Calculated properties

ordered In₀.₅Ga₀.₅N(100) (space group Pmn2₁), film 8.5 angstroms in thickness / DFT-PBE / E_vac − E_VBM 5.43 eV
Ca2NI (space group R-3m), (11-20) surface, 5.6 Å film / DFT-PBEsol / E_vac − E_VBM 3.20 eV
hafnium(IV) silicate(010) (space group Cmmm), film 6.5 angstroms in thickness / DFT-PBE / E_vac − E_VBM 7.52 eV
Mg2Zn3S5 (space group R3m), (11-20) surface, 3.9 Å film / DFT-PBEsol / E_vac − E_VBM 6.37 eV